Calculated properties

clean Mo(110), surface Mo atom (bonded to 10 Mo, and to C and Si of the adsorbate; 0.2 Å above the adsorbate-free surface's top heavy atom) beside reacted SiMe2(NMe2)2 (split into C5H15N2Si (on Mo) and CH3 (on Mo)), adsorption density 0.89 nm⁻² / r2SCAN ΔSCF on r2SCAN+rVV10 geometries (remark: its lab check passed, but had no case like this; other products may be lower) / Mo 3d5/2 binding energy (referenced to the Fermi level, calibrated to one measured line): 227.77 eV / Mo 3d5/2 binding energy shift relative to the substrate peak: -0.12 eV / initial-state contribution to the Mo 3d5/2 core-level shift relative to the substrate peak: -0.08 eV / core-hole screening contribution to the Mo 3d5/2 BE shift relative to the substrate signal: -0.04 eV
ordered Hf$_{0.5}$Zr$_{0.5}$O$_{2}$ [Pc], migration of the Co interstitial, an ordered alloy, path: the lowest for long-range travel along one line, charge 0 / r2SCAN (remark: a rival form or path lies close; not checked against measurements) / migration volume (positive if pressure raises the barrier): 5.5 Å³
amorphous In-Ga-O with In:Ga = 3:1, O atom (neighbours In at 2.04 Å (which has 5 O), In at 2.13 Å (6 O), In at 2.14 Å (6 O), Ga at 2.34 Å (4 O); 2.54 Å from the defect) at an O vacancy holding two H (charge 0; as two H on metals; the missing O was bonded to 1 In and 2 Ga; nearest metals Ga at 1.9 Å, Ga at 2.0 Å, In at 2.3 Å, In at 3.2 Å and Ga at 3.2 Å) / r2SCAN (remark: not checked against measurements; a learned potential made the glass; with the core hole its sign may differ) / initial-state chemical shift of the O 1s binding energy from its mean in the defect-free film: -0.08 eV / initial-state O 1s core-level shift (CLS) from the same atom's binding energy in the pristine structure: -0.53 eV
the gas-phase ion-pair formation e⁻ + Sb(OMe) → Sb⁻ + OCH3⁺ (rearranged) + e⁻ / ωB97M-V//ωB97X-D3(BJ) (remark: not checked against measurements) / thermodynamic energy threshold E$_{thr}$ at 0 K: 8.57 eV